| compound | case | functional | net electric dipole at a pair distance of 1.3 Å [D] | net electric dipole at a pair distance of 1.4 Å [D] | net electric dipole at a pair distance of 1.5 Å [D] | net electric dipole at a pair distance of 1.6 Å [D] | net electric dipole at a pair distance of 1.8 Å [D] | net electric dipole at a pair distance of 2 Å [D] |
|---|---|---|---|---|---|---|---|---|
| an isolated pair of neutral S and Ir atoms | lowest electronic state found, positive if the Ir end is positive | scalar-relativistic r2SCAN | 0.11 | 0.29 | 0.39 | 0.47 | 1.56 | 1.91 |